Computed values

SrLaAg2Ge2 in P-3m1; r2SCAN meta-GGA; Sr-4d N(E<sub>F</sub>) per eV per Sr atom 0.32; La-5d N(E<sub>F</sub>) per eV per La atom 0.48; La-4f N(E<sub>F</sub>) per eV per La atom 0.11; Ag-4d N(E<sub>F</sub>) per eV per Ag atom 0.10; Ge-4s N(E<sub>F</sub>) per eV per Ge atom 0.011; Ge-4p N(E<sub>F</sub>) per eV per Ge atom 0.88
LaNi<sub>4</sub>Pt in #65; r2SCAN meta-GGA; bulk resistivity times mean free path along the axis where the product is largest 14.6 ×10⁻¹⁶ Ω m²; charge-current spin polarization P<sub>j</sub> 5 %